compound	symmetry	method	remark	theoretical bandgap energy [eV]
HgPbS₂	#166	DFT-HSE06	-	2.11
YbRb₂I₄	#139	DFT-HSE06	-	3.12
In₇Se₁₀	#155	r2SCAN+rVV10	-	1.48
Hf₂Gd₂O₅S₂	#139	DFT-HSE06	-	3.44
BiTm₂Cs₃Te₆	#12	DFT-HSE06	4f levels left out	2.58
NaNiAl3Cl12	P21/c	DFT-HSE06	-	4.54
VAlO₄	#20	GW (G₀W₀@r2SCAN)	-	6.47
ZrPa₈S₁₇	#12	DFT-HSE06	-	0.00
C₁₀H₆Br₂Cl₂CuI₂N₂	#15	r2SCAN+rVV10	-	1.13
PaHg₂Tl₂I₆	#12	DFT-HSE06	-	2.64
MnCu₂O₄	#70	r2SCAN+U	-	0.00
Eu₃K₉Si₁₂O₃₂F₂	#2	DFT-HSE06	-	4.07
Sc3Zr2Ni2	C2/m	DFT-r2SCAN	-	0.00
ordered Rb₀.₅K₁.₅MgGe	#6	DFT-HSE06	-	0.20
Sr3Pd2As4	C2/m	DFT-r2SCAN	-	0.00
VYBa₂O₆	#225	DFT-HSE06	-	2.84